DFT results

A (101)-oriented slab of CoIn2 (~8 Å thick, outermost Co replaced by Ni) was studied in PBEsol+DMFT, where its largest long-lived d-shell local moment in the paramagnetic state equals 0.319 μB, its largest instantaneous d-shell moment m_inst equals 1.419 μB and its quasi-particle mass in units of the bare band mass equals 1.368.
Within r²SCAN, phosphorus substituting for oxygen (P_O) (site 1 of 2) in La3O6Y (space group R-3) (substitution level 1/24) is found to have a computed largest gap near EF of 2.017 eV and a computed HOMO-LUMO gap of 0.896 eV.
Al5Se8(001) surface (space group F-43m) (15.6 Å thick film) was studied in r²SCAN, where its electronic density of states near the Fermi level (within about 0.2 eV) equals 0.327 states/eV per atom.
MoWIr2Rh6Ni6 (space group I-42m) was studied in r²SCAN, where its electronic density of states near the Fermi level (within about 0.4 eV) equals 1.054 states/eV per atom, its spin polarization near EF equals -21.46 %, its largest atomic spin magnetic moment equals 0.733 μB and its formation energy referenced to the P-4m2 phases of MoIrRh3Ni3 and WIrRh3Ni3 equals -9.633 meV/atom.
GeN4SiSn2 (space group Cm) was studied in PET-OMat-S (machine-learned potential), where its transverse sound velocity vt of the polycrystalline aggregate equals 3.685 km s⁻¹ and its elastic-constant Debye temperature TD equals 507.1 K.
Within r²SCAN, the (110) surface of Au4Ag3Al (space group P4/mmm) (6.3 Å film) (remark: doubtful) is found to have an electronic density of states near the Fermi level (within about 0.2 eV) of 0.303 states/eV per atom.
Within PBEsol, silicon substituting for phosphorus (Si_P) in CaO8P2Ti (space group C2/m) (substitution level 1/6) is found to have a total spin moment ms of the cell of 1 μB and a largest atomic spin magnetic moment of 0.348 μB.
A neutral C interstitial in Ca2HfPt4Ga3 (space group P-4m2) (30-atom cell) was studied in PBEsol, where its electronic density of states near the Fermi level (within about 0.4 eV) equals 0.388 states/eV per atom.
Within PBEsol, the (10-11) surface of ZrTi6Sb6 (space group P6/mmm) (8.6 Å film) is found to have an electron work function of 4.11 eV.
In2Se (space group P6_3/mmc) was studied in HSE06, where its electronic density of states near the Fermi level (within about 0.4 eV) equals 0.243 states/eV per atom.
Within HISS, the neutral zinc self-interstitial (Zn_i) in ordered Cd0.75Zn0.25S (space group Amm2) (periodic cell with 32 atoms) is found to have a computed largest gap near EF of 1.361 eV and a computed HOMO-LUMO gap of 1.161 eV.
Te6Zr5 (space group P-3m1) was studied in PET-OMat-S (machine-learned potential), where its ΔEf equals -0.91 eV atom⁻¹.
BAl2InSb2As2 (space group P2) was studied in HSE06, where its computed bandgap energy equals 0.25 eV.
The (110) surface of FeAl (space group Imma) (9.6 Å film) was studied in HSE06, where its electronic density of states near the Fermi level (within about 0.2 eV) equals 0.232 states/eV per atom, its spin polarization near EF equals 6.16 % and its largest atomic spin magnetic moment equals 3.203 μB.
Within HSE06, a neutral titanium monovacancy (V_Ti) (15-fold site) in Al3Ti4 (space group Cmmm) (periodic cell with 28 atoms) is found to have an electronic density of states near the Fermi level (within about 0.4 eV) of 0.526 states/eV per atom.
CoSb2Sm(101) surface (space group P4/nmm) (7.8 Å thick film) was studied in PBEsol, where its electron work function equals 4.22 eV.
Within r2SCAN+SOC, a neutral tin monovacancy (V_Sn) in Ag6Sn2Sr (space group P4/mmm) (pure-element reservoirs, 36-atom supercell) (remark: doubtful: it includes the strain energy of another functional's geometry) is found to have an E_f of 1.31 eV.
Within LDA, the (110) surface of MoRh (space group P4/mmm) (11.5 Å film) is found to have an electronic density of states near the Fermi level (within about 0.2 eV) of 0.911 states/eV per atom.
CsLiCu2Br4 (space group I222) was studied in EV93, where its computed bandgap energy equals 2.60 eV.
Bi4GeO10Si (space group Cm) was studied in MACE-MPA-0 (machine-learned potential), where its V/N equals 14.9 Å³ per atom.
Within r²SCAN, Al2CuNi(110) surface (space group Fm-3m) (10.3 Å thick film) is found to have a computed bandgap energy of 0.00 eV.
Arsenic substituting for sulfur (As_S) in AtLaS (space group R-3m) (substitution level 1/8) was studied in r2SCAN+D3(BJ), where its computed largest gap near EF equals 1.629 eV and its computed HOMO-LUMO gap equals 0.614 eV.
Within OFR2, ordered Mg0.5Zn0.5Zr2 (space group P4/mmm) is found to have an electronic density of states near the Fermi level (within about 0.4 eV) of 0.962 states/eV per atom.
Indium substituting for germanium (In_Ge) in GeLi2S4Zn (space group Pc) (substitution level 1/4) was studied in PBEsol, where its ΔE_sub equals 1.16 eV.
A neutral oxygen monovacancy (V_O) (site 1 of 3) in CO5Sc5 (space group C2/m) (periodic cell with 33 atoms) was studied in PBEsol, where its electronic density of states near the Fermi level (within about 0.4 eV) equals 0.263 states/eV per atom.
Within LDA, Au2Pd2Zn (space group Fmmm) is found to have an electronic density of states near the Fermi level (within about 0.4 eV) of 0.292 states/eV per atom.
Silicon substituting for boron (Si_B) in BBe2FO3 (space group R-3c) (substitution level 1/6) was studied in HSE06, where its length of lattice vector a equals 4.462 Å, its c equals 24.97 Å, its average distance from the dopant site to its 3 nearest neighbors equals 1.623 Å and its lattice volume change on a per-atom basis equals 1.214 %.
InTa4(100) surface (space group C2/m) (6.8 Å thick film) was studied in r²SCAN (remark: doubtful: the cells may differ in a second way, such as a distortion that only some of them made, so their differences needn't come from the stated change), where its electronic density of states near the Fermi level (within about 0.2 eV) equals 1.352 states/eV per atom.
CuGe2PtSr(100) surface (space group I-4m2) (10.7 Å thick film) was studied in PBEsol (remark: doubtful), where its electronic density of states near the Fermi level (within about 0.2 eV) equals 0.468 states/eV per atom.
alpha-Cu4Ti(100) surface (11.6 Å thick film) was studied in LDA, where its computed bandgap energy equals 0.00 eV.
Within HSE06, a (010)-oriented slab of F4NiSr (approximately 7 Å thick, indexed in the unit cell of the ordered structure) (remark: not the ground state) is found to have a magnetization M of 0.33 μ_B/atom.
Within HSE06, the (11-20) surface of Ru7Co (space group P-6m2) (6.7 Å film) is found to have an electronic density of states near the Fermi level (within about 0.2 eV) of 0.567 states/eV per atom, a spin polarization near EF of -3.70 % and a largest atomic spin magnetic moment of 2.187 μB.